Calculated properties

crystal	symmetry	system	functional	remark	result	experimental value
CuC2N3	Pnma	+2% biaxial strain in the (001) plane, other dimensions held	r2SCAN meta-GGA	doubtful	effective mass of electrons 0.57 mₑ	-
USn	P4/mmm, no. 123	-	DFT (PBEsol)	-	near-Fermi-level density of states (DOS, window half-width ≈ 0.2 eV) 2.089 states/eV per atom; mean Fermi speed 1.778 10⁵ m/s; spin polarization ratio near the Fermi energy 51.19 %; maximum spin magnetic moment on a single atom 1.866 μB	-
rhombohedral As2Te3	-	+2.25% equibiaxial strain in (0001)	r2SCAN+D3(BJ)	doubtful: the gap is so narrow that the bands may be crossed or inverted	theoretical bandgap 0.11 eV	unstrained As2Te3 (amorphous): optical gap 0.83 eV (298 K, from (αħω)^1/2 extrapolation)
Cd3Mg3S4Se2	C2/m, no. 12	-	r2SCAN meta-GGA	-	theoretical bandgap 1.41 eV	-
La6Pt2Au	P-31m, no. 162	-	PET-OMat-S (machine-learned potential)	-	arithmetic mean of the Voigt and Reuss shear moduli 8.04 GPa; aggregate Young's modulus Y (VRH) 22.55 GPa; stiffness matrix element C11 45.81 GPa; stiffness matrix element C12 31.57 GPa; stiffness matrix element C13 36.41 GPa; stiffness matrix element C33 49.94 GPa	-
Sc5Ag4Zn	P4/mmm, no. 123	uniaxially strained by -3% along [110]	DFT (PBEsol)	-	mean atomic volume 18.9 Å3/atom	-
Hf4CoP	P4/mcc, no. 124	uniaxial ε_[001] = -2.25%, ε⊥ = 0	r2SCAN meta-GGA	-	mean nearest-neighbor separation 2.646 Å; shortest Hf–X distance (X in the first shell) 2.657 Å; maximum first-shell Hf–neighbour separation r_max 3.395 Å	-
CuCd2GaS4	Pmn2_1, no. 31	using the CuCd2GaSe4 cell parameters	GW (G0W0 from r2SCAN)	-	theoretical direct band gap 0.947 eV; median optical transition energy E_med 5.518 eV	-
GeSiO3	Pm-3m	on the lattice of GeTiO3	rev-vdW-DF2+U	-	absorption edge at α = 10 μm⁻¹ 2.953 eV; R at 589 nm 25.69 %; real part of the complex refractive index at 589 nm 3.050; absorption index k at 589 nm 0.128; real part of the complex refractive index at 193 nm 0.939; absorption index k at 193 nm 1.988	-
Fe3Co3Pt2	P4mm, no. 99	-	MACE-MPA-0 (machine-learned potential)	-	stiffness matrix element C44 107.5 GPa; Poisson's ratio νH in the Hill approximation 0.348; speed of sound (longitudinal, polycrystalline) 4.903 km/s; transverse elastic wave velocity in the polycrystal 2.369 km/s; ΘD (elastic) 339.8 K	-
HgZnSeTe	P1	P1 order with 58% unlike pairs	AM05	doubtful: it includes the strain energy of another functional's geometry	ΔHf -0.30 eV per atom	-
NiAu8	I4/mmm, no. 139	uniaxially strained by -2% along [100]	r2SCAN meta-GGA	-	lattice parameter c 4.081 Å; calculated density 17.96 g cm⁻³; mean nearest-neighbor separation 2.790 Å; shortest Au–X distance (X in the first shell) 2.760 Å; maximum first-shell Au–neighbour separation r_max 3.004 Å; average transverse strain 0.896 %	-
Zr2N2Te	Immm, no. 71	+3% equibiaxial strain in (001)	r2SCANh	-	absorption edge at α = 10 μm⁻¹ 2.851 eV; R at 589 nm 28.03 %; real part of the complex refractive index at 589 nm 3.249; absorption index k at 589 nm 0.051; real part of the complex refractive index at 193 nm 2.006; absorption index k at 193 nm 1.477	-
NbO-type MoN	-	-	MS1	-	near-Fermi-level density of states (DOS, window half-width ≈ 0.2 eV) 0.365 states/eV per atom; relative energy vs. the P63/mmc polymorph 30.27 meV atom⁻¹	-
Mn2CoInN	P4/mmm, no. 123	-	MN15-L	doubtful	near-Fermi-level density of states (DOS, window half-width ≈ 0.2 eV) 0.701 states/eV per atom; spin polarization ratio near the Fermi energy 19.91 %; maximum spin magnetic moment on a single atom 3.468 μB	-
BaTiAs2O8	C2/m	-	DFT-LDA	-	mean atomic volume 14.1 Å3/atom	-